| Compound | Space group | Method | Result |
|---|---|---|---|
| TaCCl | Pmmn | r2SCAN+D4 | mass density 6.78 g/cm3; energy relative to competing phases 239 meV per atom; D(E<sub>F</sub>) 0.00 per eV per atom |
| Na<sub>3</sub>Sb<sub>2</sub>Br<sub>9</sub> | C2 | r2SCAN+rVV10 | cell volume per atom 31.6 Å^3/atom |
| Li<sub>2</sub>LuIr | F-43m | r2SCAN meta-GGA | mass density 9.36 g/cm3; E<sub>coh</sub> 4.01 eV per atom; D(E<sub>F</sub>) 0.268 per eV per atom |
| LiZnAl6 | Fm-3m | DFT (PBEsol) | net magnetization 0.00 μB/atom |
| ScTiP<sub>2</sub> | R-3m | r2SCAN+rVV10 | mass density 3.82 g/cm3; energy relative to competing phases 52 meV per atom; E<sub>coh</sub> 5.53 eV per atom; D(E<sub>F</sub>) 0.54 per eV per atom |
| ScZrN<sub>2</sub> | R-3m | r2SCAN meta-GGA | direction-averaged CLTE at room temperature (full QHA with r2SCAN) 7.0 ppm/°C; degree of cancellation of the positive CTE contribution by negative thermal expansion (NTE) modes at room temperature, calculated with r2SCAN 0.0 % |
| YZrNbN<sub>3</sub> | P3m1 | DFT (PBEsol) | mass density 7.29 g/cm3; D(E<sub>F</sub>) 0.31 per eV per atom |
| RbW<sub>2</sub>SbO<sub>8</sub> | P2/c | r2SCAN+rVV10 | formation energy from the elements -2.13 eV per atom |